Ge2SbAlTe5 [P3m1]; DFT-LDA; volume 26.6 Å³ per atom
niobium aluminum antimonide Nb6AlSb [Pm-3]; PET-MAD-S 1.6 (machine-learned potential); volume 18.1 Å³ per atom